DFT results

We ran r2SCAN on BaMn2As2 [I4/mmm] and found that its hole mass (in the ab plane) is 1.9 m_e and its hole mass (along c) is 0.48 m_e. When C10H8BrNO3 [No. 4] is calculated with r²SCAN+rVV10, the hole mass (along b) is 1.8 m_e, the hole mass (at 12° from a) is 5.5 m_e and the hole mass (at 12° from the normal to the ab plane) is 12 m_e. When Rb2Nd(NO3)5·4H2O [No. 9] is calculated with r2SCAN, the hole mass (at 3° from [101]) is 33 m_e. When Np3NaRb2O12 [No. 166] is calculated with r2SCAN, the hole mass (in the ab plane) is 5.7 m_e and the hole mass (along c) is 19 m_e. When FeCoS2 [No. 39] is calculated with r²SCAN+rVV10, the hole mass (along b) is 3.2 m_e, the hole mass (along a) is 8.6 m_e and the hole mass (along c) is 27 m_e. When C12H8N2O4S3 [No. 18] is calculated with r²SCAN+rVV10, the hole mass (along c) is 5.4 m_e, the hole mass (along a) is 14 m_e and the hole mass (along b) is 15 m_e. We ran r²SCAN+U on CsGdMnO3 [Cmcm] and found that its hole mass (along a) is 4.7 m_e and its hole mass (along c) is 9.5 m_e. We ran r2SCAN on Zn2GeSiP4 [I-4] and found that its hole mass (in the ab plane) is 0.47 m_e and its hole mass (along c) is 0.42 m_e. We ran r²SCAN+rVV10 on TiAg2Cs2Se4 [No. 21] and found that its hole mass (along a) is 0.51 m_e, its hole mass (along c) is 0.59 m_e and its hole mass (along b) is 50 m_e. We ran r²SCAN+rVV10 on RbTl2VSe4 [I-42m] and found that its hole mass (in the ab plane) is 0.69 m_e and its hole mass (along c) is 1.1 m_e. When Zr2La2O5Te2 [No. 139] is calculated with r²SCAN+rVV10, the hole mass (in the ab plane) is 0.38 m_e. We ran r2SCAN on AgSr4F10 [No. 166] and found that its hole mass (in the ab plane) is 3.4 m_e. When PbAsF5 [No. 1] is calculated with r2SCAN, the hole mass (at 22° from [110]) is 1.5 m_e, the hole mass (at 17° from [1−11]) is 3.1 m_e and the hole mass (at 22° from [011]) is 5.2 m_e. When C4H5AgN4O3 [No. 4] is calculated with r²SCAN+rVV10, the hole mass (at 17° from [10−1]) is 1.4 m_e and the hole mass (at 32° from the normal to the bc plane) is 2.8 m_e. We ran r²SCAN+U on Sr2CrO4 [P21/m] and found that its hole mass (at 3° from a) is 2.6 m_e, its hole mass (along b) is 4.9 m_e and its hole mass (at 3° from the normal to the ab plane) is 41 m_e. When Fr2GeTe3O12 [R-3m] is calculated with r2SCAN, the hole mass (in the ab plane) is 3.7 m_e and the hole mass (along c) is 2.0 m_e. We ran r²SCAN+U on BaCoP2O8 [No. 12] and found that its hole mass (along b) is 1.2 m_e, its hole mass (at 2° from [10−1]) is 2.6 m_e and its hole mass (along [101]) is 12 m_e. When Cu2GdNdO2S2 [No. 99] is calculated with r2SCAN, the hole mass (in the ab plane) is 0.93 m_e and the hole mass (along c) is 4.6 m_e. When C18H17FO2S [No. 2] is calculated with r²SCAN+rVV10, the hole mass (at 9° from [011]) is 3.8 m_e, the hole mass (at 21° from [110]) is 18 m_e and the hole mass (at 26° from the normal to the bc plane) is 46 m_e. We ran r²SCAN+rVV10 on bismuth tetrathiophosphate [No. 73] and found that its hole mass (along c) is 1.3 m_e, its hole mass (along a) is 2.7 m_e and its hole mass (along b) is 5.8 m_e. We ran r²SCAN+rVV10 on C13H15O4P [P21] and found that its hole mass (at 2° from the normal to the ab plane) is 9.2 m_e, its hole mass (along b) is 14 m_e and its hole mass (at 2° from a) is 16 m_e. We ran r2SCAN on RbF·H2O [No. 62] and found that its hole mass (along b) is 10 m_e, its hole mass (along c) is 28 m_e and its hole mass (along a) is 28 m_e. When C14H14Sn [P-1] is calculated with r²SCAN+rVV10, the hole mass (at 9° from a) is 1.9 m_e, the hole mass (at 10° from b) is 4.3 m_e and the hole mass (at 7° from the normal to the ab plane) is 8.5 m_e. When PtTl2I4Br2 [No. 12] is calculated with r²SCAN+rVV10, the hole mass (along b) is 0.53 m_e, the hole mass (along c) is 0.73 m_e and the hole mass (normal to the bc plane) is 24 m_e.